Calculated properties

When Ac2MgMnO6 in Fm-3m is calculated with r2SCAN+U, the Mn–O nearest-neighbor distance is 1.90 Å, the Mg–O nearest-neighbor distance is 2.03 Å and the Ac–O nearest-neighbor distance is 2.78 Å.
When Cu10Al7 in C2/m is calculated with r²SCAN, the Cu–Al nearest-neighbor distance is 2.40 Å and the nearest-neighbour spacing d(Cu–Cu) is 2.42 Å.
When Y2CoZnC in P4/mmm is calculated with r²SCAN, the Co–C nearest-neighbor distance is 1.82 Å, the Y–C nearest-neighbor distance is 2.49 Å and the Y–Zn nearest-neighbor distance is 3.08 Å.
When Ba3NdRu2O9 in P63/m is calculated with r²SCAN, the Ru–O nearest-neighbor distance is 1.92 Å, the Nd–O nearest-neighbor distance is 2.31 Å and the Ba–O nearest-neighbor distance is 2.81 Å.
When LiAgPuS3 in P21/m is calculated with r²SCAN, the Ag–S nearest-neighbor distance is 2.52 Å, the Li–S nearest-neighbor distance is 2.54 Å and the Pu–S nearest-neighbor distance is 2.59 Å.
We ran r2SCAN+rVV10 on Li2PbThBr8 in P-1 and found that its Li–Br nearest-neighbor distance is 2.49 Å, its Th–Br nearest-neighbor distance is 2.81 Å and its Pb–Br nearest-neighbor distance is 2.97 Å.
When CaHoCuS3 in Cmcm is calculated with r²SCAN, the Cu–S nearest-neighbor distance is 2.31 Å, the Ho–S nearest-neighbor distance is 2.71 Å and the Ca–S nearest-neighbor distance is 2.85 Å.
When Ba2Pd4InBi3 in P-4m2 is calculated with r2SCAN+rVV10, the Pd–Bi nearest-neighbor distance is 2.75 Å, the Pd–In nearest-neighbor distance is 2.77 Å and the Ba–Pd nearest-neighbor distance is 3.59 Å.
When Sr3NiFe2O9 in P-3m1 is calculated with r2SCAN+U, the Fe–O nearest-neighbor distance is 1.86 Å, the Ni–O nearest-neighbor distance is 1.95 Å and the Sr–O nearest-neighbor distance is 2.70 Å.
When Na2CrRh2Se6 in C2/m is calculated with r²SCAN, the Rh–Se nearest-neighbor distance is 2.50 Å, the Cr–Se nearest-neighbor distance is 2.54 Å and the Na–Se nearest-neighbor distance is 2.98 Å.
We ran r²SCAN on Ca2Pt4Sn3 in Cmce and found that its Pt–Sn nearest-neighbor distance is 2.68 Å and its Ca–Pt nearest-neighbor distance is 3.00 Å.
When Mn2CrS6 in C2/m is calculated with r2SCAN+rVV10, the Mn–S nearest-neighbor distance is 2.32 Å and the Cr–S nearest-neighbor distance is 2.37 Å.
We ran r2SCAN+rVV10 on KLaP2Se6 in P21/c and found that its P–Se nearest-neighbor distance is 2.16 Å, its La–Se nearest-neighbor distance is 3.10 Å and its K–Se nearest-neighbor distance is 3.29 Å.
We ran r²SCAN on Ta2FeAl3 in P63/mmc and found that its Fe–Al nearest-neighbor distance is 2.49 Å and its Ta–Al nearest-neighbor distance is 2.92 Å.
When MnFe2Ru in F-43m is calculated with r²SCAN, the nearest-neighbour spacing d(Fe–Fe) is 2.56 Å, the Mn–Fe nearest-neighbor distance is 2.56 Å and the Mn–Ru nearest-neighbor distance is 2.56 Å.
When KNbS6 in Cc is calculated with r²SCAN, the nearest-neighbour spacing d(S–S) is 2.05 Å, the Nb–S nearest-neighbor distance is 2.49 Å and the K–S nearest-neighbor distance is 3.28 Å.